According to PBEsol ΔSCF on r2SCAN+rVV10 geometries, a surface Ru atom (bonded to 6 Al and 4 Ru, and to Br of the adsorbate; level with the adsorbate-free surface's top heavy atom; one of 3 alike) beside reacted SiBr4 (split into BrSi (on Ru), 2 × Br (on Al and Ru) and Br (on Ru)) on pristine RuAl(110) (coverage 1.00 per nm²) (remark: its lab check passed, but had no case like this; its calibration, in a metal, may not carry over; other products may be lower) has a core-level Ru 3d5/2 binding energy (from the Fermi level, calibrated to one measured line) of 278.74 eV.
According to PBEsol ΔSCF on r2SCAN+rVV10 geometries, a surface Ru atom (bonded to 2 H and 9 Ru; level with the adsorbate-free surface's top heavy atom; one of 3 alike) beside reacted 1,3-dimethylimidazol-2-ylidene (turned into C5H9N2 (with H from the slab, with no bond to the surface)) on Ru(0001), with a full layer of H in fcc hollows (coverage 0.99 per nm²) (remark: its lab check passed, but had no case like this; other products may be lower) has a core-level Ru 3d5/2 binding energy (from the Fermi level, calibrated to one measured line) of 279.73 eV and a core-level Ru 3d5/2 binding-energy shift (relative to the substrate's own line) of -0.26 eV.